* scission of surface-bound CH<sub>3</sub>NH<sub>2</sub> into surface-bound CH<sub>3</sub> and NH<sub>2</sub> on Ru(10-11): harmonic transition-state theory on rev-vdW-DF2 (remark: this method missed its lab check on barriers) log10 of the forward rate constant in s⁻¹ (200 °C) -3.4, log10 of the forward rate constant in s⁻¹ (300 °C) -0.5, log10 of the forward rate constant in s⁻¹ (400 °C) 1.5, log10 of the backward rate constant in s⁻¹ (300 °C, per site at unit coverages) -8.4, log10 of the reaction probability per collision from the gas (300 °C) -5.1
* reaction Ti(C6H6)* → Ti* + C6H6* on Si-terminated C49-TiSi2(021) (axes a < c < b): harmonic transition-state theory on r²SCAN+rVV10//rev-vdW-DF2 (remark: the same calculation in rev-vdW-DF2 missed its lab check on barriers; only an estimate, as no saddle converged) log10 of the forward rate constant in s⁻¹ (200 °C) -10.6, log10 of the forward rate constant in s⁻¹ (300 °C) -6.3, log10 of the forward rate constant in s⁻¹ (400 °C) -3.3, log10 of the backward rate constant in s⁻¹ (300 °C, per site at unit coverages) 8.4
* decomposition of surface-bound SiHCl<sub>2</sub> to surface-bound SiHCl and chlorine adatom on Rh(211): harmonic transition-state theory on r²SCAN+rVV10//rev-vdW-DF2 (remark: the same calculation in rev-vdW-DF2 missed its lab check on barriers; the slab's lower magnetic state isn't used) log10 of the forward rate constant in s⁻¹ (200 °C) 12.2, log10 of the forward rate constant in s⁻¹ (300 °C) 12.2, log10 of the forward rate constant in s⁻¹ (400 °C) 12.2, log10 of the backward rate constant in s⁻¹ (300 °C, per site at unit coverages) 2.4
* the reaction CH3NH2* → CH2NH2* + H* on Sc/Si-terminated ScSi(010) (axes c < a < b): harmonic transition-state theory on optB88-vdW//rev-vdW-DF2 (remark: the same calculation in rev-vdW-DF2 missed its lab check on barriers; the program warned about an electronic state) log10 of the forward rate constant in s⁻¹ (200 °C) 1.0, log10 of the forward rate constant in s⁻¹ (300 °C) 2.9, log10 of the forward rate constant in s⁻¹ (400 °C) 4.2
* ScBr<sub>2</sub>* + H* → ScBr* + HBr* on Al<sub>3</sub>Sc(111) (Al/Sc termination): harmonic transition-state theory on RPBE//rev-vdW-DF2 (remark: no saddle was found on the path) log10 of the forward rate constant in s⁻¹ (200 °C, per site at unit coverages) -13.5, log10 of the forward rate constant in s⁻¹ (300 °C, per site at unit coverages) -8.5, log10 of the forward rate constant in s⁻¹ (400 °C, per site at unit coverages) -5.0, log10 of the backward rate constant in s⁻¹ (300 °C, per site at unit coverages) 13.1
* reaction Ir(acac)3* + H* → Ir(acac)2* + Hacac* on Ir(211), Hacac: acetylacetone (enol), acac: acetylacetonate: harmonic transition-state theory on r²SCAN+rVV10//rev-vdW-DF2 (remark: the same calculation in rev-vdW-DF2 missed its lab check on barriers; the path may rise further; only an estimate, as no saddle converged) log10 of the forward rate constant in s⁻¹ (200 °C, per site at unit coverages) -9.3, log10 of the forward rate constant in s⁻¹ (300 °C, per site at unit coverages) -5.2, log10 of the forward rate constant in s⁻¹ (400 °C, per site at unit coverages) -2.3, log10 of the backward rate constant in s⁻¹ (300 °C, per site at unit coverages) -31.8
* dissociation of adsorbed SiF<sub>2</sub>I into SiF<sub>2</sub>* and I* on Si-terminated TaSi<sub>2</sub>(10-12): harmonic transition-state theory on RPBE//rev-vdW-DF2 log10 of the forward rate constant in s⁻¹ (200 °C) 11.1, log10 of the forward rate constant in s⁻¹ (300 °C) 11.4, log10 of the forward rate constant in s⁻¹ (400 °C) 11.6
* NH<sub>2</sub>(a) → NH(a) + H(a) on the Si-terminated (112) face of the tetragonal polymorph of MoSi<sub>2</sub>: harmonic transition-state theory on r²SCAN+rVV10//rev-vdW-DF2 (remark: the same calculation in rev-vdW-DF2 missed its lab check on barriers) log10 of the forward rate constant in s⁻¹ (200 °C) -4.7, log10 of the forward rate constant in s⁻¹ (300 °C) -1.8, log10 of the forward rate constant in s⁻¹ (400 °C) 0.3, log10 of the backward rate constant in s⁻¹ (300 °C, per site at unit coverages) -2.3
* reaction Al(C2H5)* → Al* + C2H5* on Al-terminated Al3Ti(110): harmonic transition-state theory on RPBE//rev-vdW-DF2 log10 of the forward rate constant in s⁻¹ (200 °C) -0.4, log10 of the forward rate constant in s⁻¹ (300 °C) 1.8, log10 of the forward rate constant in s⁻¹ (400 °C) 3.4, log10 of the backward rate constant in s⁻¹ (300 °C, per site at unit coverages) 6.5
* the reaction Si2H6* + Cl* → SiH3SiH2* + HCl* on Si-terminated NbSi2(10-12): harmonic transition-state theory on rev-vdW-DF2 (remark: this method missed its lab check on barriers) log10 of the forward rate constant in s⁻¹ (200 °C, per site at unit coverages) 0.4, log10 of the forward rate constant in s⁻¹ (300 °C, per site at unit coverages) 2.7, log10 of the forward rate constant in s⁻¹ (400 °C, per site at unit coverages) 4.3, log10 of the backward rate constant in s⁻¹ (300 °C, per site at unit coverages) 7.5
* CH<sub>2</sub>NH<sub>2</sub>* decomposition to CH<sub>2</sub>* + NH<sub>2</sub>* on an Al-terminated γ-TiAl(110) slab: harmonic transition-state theory on optB88-vdW//rev-vdW-DF2 (remark: the same calculation in rev-vdW-DF2 missed its lab check on barriers) log10 of the forward rate constant in s⁻¹ (200 °C) 5.5, log10 of the forward rate constant in s⁻¹ (300 °C) 6.9, log10 of the forward rate constant in s⁻¹ (400 °C) 7.9, log10 of the backward rate constant in s⁻¹ (300 °C, per site at unit coverages) -3.9
* reaction Ta(N(CH3)2)2* → Ta(CH3NCH2)(N(CH3)2)* + H* on N-terminated ε-TaN(10-11): harmonic transition-state theory on rev-vdW-DF2 (remark: this method missed its lab check on barriers; the barrier may be too low, as DFT didn't follow the whole path) log10 of the forward rate constant in s⁻¹ (200 °C) 8.4, log10 of the forward rate constant in s⁻¹ (300 °C) 9.0, log10 of the forward rate constant in s⁻¹ (400 °C) 9.5, log10 of the backward rate constant in s⁻¹ (300 °C, per site at unit coverages) 0.7
* decomposition of surface-bound CH<sub>3</sub>CHOH to surface-bound CH<sub>2</sub>CHOH and hydrogen adatom on Ni(111): harmonic transition-state theory on r²SCAN+rVV10//rev-vdW-DF2 (remark: the same calculation in rev-vdW-DF2 missed its lab check on barriers) log10 of the forward rate constant in s⁻¹ (200 °C) 9.3, log10 of the forward rate constant in s⁻¹ (300 °C) 10.0, log10 of the forward rate constant in s⁻¹ (400 °C) 10.4, log10 of the backward rate constant in s⁻¹ (300 °C, per site at unit coverages) 6.3
* the reaction Al(C2H5)Cl* → AlCl* + C2H5* on Al/Ni-terminated NiAl(110): harmonic transition-state theory on rev-vdW-DF2 (remark: this method missed its lab check on barriers) log10 of the forward rate constant in s⁻¹ (200 °C) 4.8, log10 of the forward rate constant in s⁻¹ (300 °C) 6.1, log10 of the forward rate constant in s⁻¹ (400 °C) 7.0, log10 of the backward rate constant in s⁻¹ (300 °C, per site at unit coverages) 11.0
* C<sub>2</sub>H<sub>5</sub> + O → C<sub>2</sub>H<sub>4</sub> + OH reaction with all species adsorbed on Mo(111): harmonic transition-state theory on rev-vdW-DF2 (remark: this method missed its lab check on barriers) log10 of the forward rate constant in s⁻¹ (200 °C, per site at unit coverages) 3.5, log10 of the forward rate constant in s⁻¹ (300 °C, per site at unit coverages) 5.1, log10 of the forward rate constant in s⁻¹ (400 °C, per site at unit coverages) 6.3, log10 of the backward rate constant in s⁻¹ (300 °C, per site at unit coverages) 7.3
* decomposition of surface-bound NHN to surface-bound NH and nitrogen adatom on Cu(111): harmonic transition-state theory on rev-vdW-DF2 (remark: this method missed its lab check on barriers) log10 of the forward rate constant in s⁻¹ (200 °C) -0.7, log10 of the forward rate constant in s⁻¹ (300 °C) 1.5, log10 of the forward rate constant in s⁻¹ (400 °C) 3.1, log10 of the backward rate constant in s⁻¹ (300 °C, per site at unit coverages) 2.2
* dissociation of adsorbed CHCHNH<sub>2</sub> into CHCHNH* and H* on Si-terminated NiSi<sub>2</sub>(111): harmonic transition-state theory on optB88-vdW//rev-vdW-DF2 (remark: the same calculation in rev-vdW-DF2 missed its lab check on barriers) log10 of the forward rate constant in s⁻¹ (200 °C) 5.2, log10 of the forward rate constant in s⁻¹ (300 °C) 6.3, log10 of the forward rate constant in s⁻¹ (400 °C) 7.1, log10 of the backward rate constant in s⁻¹ (300 °C, per site at unit coverages) 2.3
* surface reaction SiF<sub>2</sub>CH<sub>3</sub>* → SiFCH<sub>3</sub>* + F* on the Si-terminated IrSi(011) surface (axes b < a < c): harmonic transition-state theory on RPBE//rev-vdW-DF2 log10 of the forward rate constant in s⁻¹ (200 °C) 11.3, log10 of the forward rate constant in s⁻¹ (300 °C) 11.5, log10 of the forward rate constant in s⁻¹ (400 °C) 11.6, log10 of the backward rate constant in s⁻¹ (300 °C, per site at unit coverages) 6.0
* reaction Ir(CH3C(O)CHC(CH2)O)(acac)* → Ir(acac)* + CH3C(O)CHC(CH2)O* on Al/Ir-terminated IrAl(110), acac: acetylacetonate: harmonic transition-state theory on rev-vdW-DF2 (remark: this method missed its lab check on barriers; the barrier may be far too high, as the path may not begin at the reactant's lowest pose; DFT didn't follow the whole path) log10 of the forward rate constant in s⁻¹ (200 °C) -4.0, log10 of the forward rate constant in s⁻¹ (300 °C) -1.0, log10 of the forward rate constant in s⁻¹ (400 °C) 1.1, log10 of the backward rate constant in s⁻¹ (300 °C, per site at unit coverages) -2.4
* SiH<sub>2</sub>F(ads) → SiH<sub>2</sub>(ads) + F(ads) on NiSi(111) with mixed Ni/Si termination: harmonic transition-state theory on optB88-vdW//rev-vdW-DF2 (remark: the same calculation in rev-vdW-DF2 missed its lab check on barriers) log10 of the forward rate constant in s⁻¹ (200 °C) 6.0, log10 of the forward rate constant in s⁻¹ (300 °C) 7.1, log10 of the forward rate constant in s⁻¹ (400 °C) 7.9, log10 of the backward rate constant in s⁻¹ (300 °C, per site at unit coverages) 3.6
* reaction OH* → H* + O* on Mo/N-terminated β-Mo2N(001): harmonic transition-state theory on rev-vdW-DF2 (remark: this method missed its lab check on barriers) log10 of the forward rate constant in s⁻¹ (200 °C) 6.7, log10 of the forward rate constant in s⁻¹ (300 °C) 7.9, log10 of the forward rate constant in s⁻¹ (400 °C) 8.7, log10 of the backward rate constant in s⁻¹ (300 °C, per site at unit coverages) 3.2
* dissociation of adsorbed SiHF<sub>2</sub> into SiF<sub>2</sub>* and H* on Si-terminated Mo<sub>3</sub>Si(110): harmonic transition-state theory on r²SCAN+rVV10//rev-vdW-DF2 (remark: the same calculation in rev-vdW-DF2 missed its lab check on barriers) log10 of the forward rate constant in s⁻¹ (200 °C) 8.2, log10 of the forward rate constant in s⁻¹ (300 °C) 9.1, log10 of the forward rate constant in s⁻¹ (400 °C) 9.7, log10 of the backward rate constant in s⁻¹ (300 °C, per site at unit coverages) 11.6
* surface decomposition of Al(CH<sub>3</sub>)ClI* to Al(CH<sub>3</sub>)Cl* + I* on the Al termination of θ-CuAl<sub>2</sub>(001): harmonic transition-state theory on r²SCAN+rVV10//rev-vdW-DF2 (remark: the same calculation in rev-vdW-DF2 missed its lab check on barriers) log10 of the forward rate constant in s⁻¹ (200 °C) 10.6, log10 of the forward rate constant in s⁻¹ (300 °C) 11.0, log10 of the forward rate constant in s⁻¹ (400 °C) 11.3, log10 of the backward rate constant in s⁻¹ (300 °C, per site at unit coverages) 10.0, log10 of the reaction probability per collision from the gas (300 °C) 0.0
* CNH<sub>2</sub>(ads) → CNH(ads) + H(ads) on TiSi(210) (Si termination, b < c < a setting): harmonic transition-state theory on rev-vdW-DF2 (remark: this method missed its lab check on barriers) log10 of the forward rate constant in s⁻¹ (200 °C) 3.8, log10 of the forward rate constant in s⁻¹ (300 °C) 5.5, log10 of the forward rate constant in s⁻¹ (400 °C) 6.7, log10 of the backward rate constant in s⁻¹ (300 °C, per site at unit coverages) 6.3